First-principles data

CdSrC2N4 in P2/m | HSE06 (remark: doubtful: it includes the strain energy of another functional's geometry) | ΔH_mix relative to CdCN2 (R-3m) and SrCN2 (R-3m) 21.27 meV/atom